{"compound": "BaFe2PbO6", "space_group": "P4/mmm", "method": "r²SCAN", "largest spin moment on one atom [μB]": 3.322}
{"compound": "ZrWSi4", "space_group": "C2/m", "system": "on the lattice of NbWSi4", "method": "GGA-PBE", "density of states within about 0.2 eV of the Fermi level [states/eV per atom]": 0.318}
{"compound": "wurtzite MgSe", "method": "WC", "volume [Å³/atom]": 26.7}
{"compound": "trigonal ZrSSe", "space_group": "#164", "method": "B3LYP", "theoretical band gap [eV]": 1.11, "observed": "band gap 1.46 eV (single crystal, n-type, approximate)"}